Calculated properties

Calculations on In3NAs2 (space group P3m1) (on the lattice of In3NP2) with r2SCAN meta-GGA yield a density of states within about 0.4 eV of the Fermi energy of 0.075 states/eV per atom.

Calculations on In6N3PAs2 (space group P31m) with r2SCAN meta-GGA yield an enthalpy of formation of 0.00 eV/atom.

With HSEsol, we obtain for NiPtSn2 (space group P-3m1) a mean atomic volume of 18.0 Å³/atom.

With rVV10, we obtain for Ti2SSeTe2 (space group P3m1) (remark: without LO-TO splitting) a top zone-centre optical mode of 308 cm⁻¹.

With DFT (PBEsol), we obtain for Cu4FeS4 (space group I-42m) (+1% uniaxial strain along [001]) a net spin moment of 0.44 μ_B/atom.

Calculations on AgKTe (space group P63/mmc) with SevenNet-l3i5 (machine-learned potential) yield a frequency of the lowest Γ-point optical mode (negative values denote imaginary frequencies) of 30.52 cm⁻¹.

Calculations on Zr2TiSe3H3I3 (space group Cm) with HSE06+D3 yield a mass per unit volume of 5.917 g/cm³, a ⟨dNN⟩ of 2.379 angstrom, a cell parameter a of 6.241 angstrom, a b of 10.81 angstrom, a lattice parameter c of 7.379 angstrom and a conventional-cell β of 106.4 degrees.

With r2SCAN meta-GGA, we obtain for MnCo (space group Pmma) (-0.5% biaxial strain in the (001) plane) a frequency of the lowest Γ-point optical mode (negative values denote imaginary frequencies) of 158.2 cm⁻¹.